First-principles data

crystal, case, functional, remark, harmonic frequency [cm^-1]
amorphous SiO2 with a surface OH density of 4.1 nm⁻², "band of the O-H stretch of hydrogen-bonded OH bonded to Si (the lower in wavenumber of 2 such; one mode per cell) at the reacting site after the step O-H* + O-Hf(OH)3* → (O)2Hf(OH)2* + H2O (earlier: HfCl4 binds at O-H and loses Cl as HCl, then H2O replaces the grafted group's Cl with OH, releasing HCl (three times)), 1.5 nm² cell", DFT (PBEsol), "such values missed their lab check in r2SCAN+rVV10; one small patch, and a learned potential made the glass; the product may have lower forms", 2978